Computed values

Calculations on BaTiS4 (C2/c) with r2SCAN+rVV10 yield an energy above hull of 128 meV/atom, a cohesive energy of 4.76 eV/atom and a density of 3.16 g/cm³.
Calculations on intermetallic MgAu₇Ga₂Bi₂ (#12) with r2SCAN yield a resistivity times mean free path along worst axis of 25.4 ×10⁻¹⁶ Ω m².